First-principles data

Formula, Space group, System, Method, Remark, Mean density of states in a window of roughly ±0.2 eV centred on E_F [states/eV per atom]
In₄ISe₂S, Cm, P = 2 GPa, SCAN, -, 0.415
SrSbP, P4/nmm, -, PBEsol, "doubtful: the k-mesh, or the interpolation on it, may be too coarse", 0.092
WCoPtNi, Pmmm, -, optB88-vdW, -, 1.308
TiWRu₂N₂, P4mm, -, WC, -, 0.701